First-principles data

| Crystal | Case | Functional | Remark | Result |
|---|---|---|---|---|
| an isolated pair of neutral K and Pd atoms | lowest electronic state found, spin-unrestricted | scalar-relativistic r2SCAN | - | excess of α over β electrons at an interatomic distance of 1.2 Å 1; excess of α over β electrons at an interatomic distance of 1.3 Å 1; excess of α over β electrons at an interatomic distance of 1.4 Å 1; excess of α over β electrons at an interatomic distance of 1.5 Å 1; excess of α over β electrons at an interatomic distance of 1.6 Å 1; excess of α over β electrons at an interatomic distance of 1.8 Å 1 |
| an isolated pair of neutral Cu and Sb atoms | lowest electronic state found, spin-unrestricted | scalar-relativistic PBE0 | unlike r2SCAN's | excess of α over β electrons at an interatomic distance of 0.4 Å 0.00 |
| isolated system of one neutral calcium atom and one neutral cesium atom | lowest electronic state found, spin-unrestricted | scalar-relativistic PBE0 | unlike r2SCAN's | excess of α over β electrons at an interatomic distance of 0.3 Å 3 |
| an isolated pair of neutral C and I atoms | lowest electronic state found, spin-unrestricted | scalar-relativistic Hartree-Fock | the basis may hold a barely bound electron too tightly; unlike r2SCAN's | excess of α over β electrons at an interatomic distance of 0.15 Å 3 |
| isolated system of one neutral nitrogen atom and one neutral copper atom | lowest electronic state found, spin-unrestricted | scalar-relativistic r2SCAN | - | excess of α over β electrons at an interatomic distance of 0.4 Å 2; excess of α over β electrons at an interatomic distance of 0.45 Å 2; excess of α over β electrons at an interatomic distance of 0.5 Å 2; excess of α over β electrons at an interatomic distance of 0.6 Å 2; excess of α over β electrons at an interatomic distance of 0.7 Å 2; excess of α over β electrons at an interatomic distance of 0.8 Å 2 |
| isolated system of one neutral rhodium atom and one neutral iridium atom | lowest electronic state found, spin-unrestricted | scalar-relativistic r2SCAN | - | excess of α over β electrons at an interatomic distance of 1.1 Å 2; excess of α over β electrons at an interatomic distance of 1.2 Å 2; excess of α over β electrons at an interatomic distance of 1.3 Å 0.00; excess of α over β electrons at an interatomic distance of 1.4 Å 0.00; excess of α over β electrons at an interatomic distance of 1.5 Å 2; excess of α over β electrons at an interatomic distance of 1.6 Å 2 |
| isolated system of one neutral iodine atom and one neutral xenon atom | lowest electronic state found, spin-unrestricted | scalar-relativistic Hartree-Fock | unlike r2SCAN's | excess of α over β electrons at an interatomic distance of 0.6 Å 3 |
| isolated system of one neutral lutetium atom and one neutral thallium atom | lowest electronic state found, spin-unrestricted | scalar-relativistic MP2 | unlike r2SCAN's | excess of α over β electrons at an interatomic distance of 0.9 Å 0.00; excess of α over β electrons at an interatomic distance of 1.4 Å 2; excess of α over β electrons at an interatomic distance of 1.5 Å 2 |
| isolated system of one neutral aluminum atom and one neutral indium atom | lowest electronic state found, spin-unrestricted | scalar-relativistic r2SCAN | - | excess of α over β electrons at an interatomic distance of 1.1 Å 2; excess of α over β electrons at an interatomic distance of 1.2 Å 2; excess of α over β electrons at an interatomic distance of 1.3 Å 2; excess of α over β electrons at an interatomic distance of 1.4 Å 2; excess of α over β electrons at an interatomic distance of 1.5 Å 2; excess of α over β electrons at an interatomic distance of 1.6 Å 2 |
| isolated system of one neutral calcium atom and one neutral chromium atom | lowest electronic state found, spin-unrestricted | scalar-relativistic Hartree-Fock | unlike r2SCAN's | excess of α over β electrons at an interatomic distance of 1.1 Å 2; excess of α over β electrons at an interatomic distance of 1.2 Å 4; excess of α over β electrons at an interatomic distance of 1.3 Å 4; excess of α over β electrons at an interatomic distance of 1.4 Å 4; excess of α over β electrons at an interatomic distance of 1.5 Å 6; excess of α over β electrons at an interatomic distance of 1.6 Å 6 |
| isolated system of one neutral chromium atom and one neutral tin atom | lowest electronic state found, spin-unrestricted | scalar-relativistic Hartree-Fock | unlike r2SCAN's | excess of α over β electrons at an interatomic distance of 2.4 Å 8 |
| isolated system of one neutral aluminum atom and one neutral chromium atom | lowest electronic state found, spin-unrestricted | scalar-relativistic CCSD(T) | less sure, as one determinant describes the pair poorly; unlike r2SCAN's | excess of α over β electrons at an interatomic distance of 0.9 Å 1 |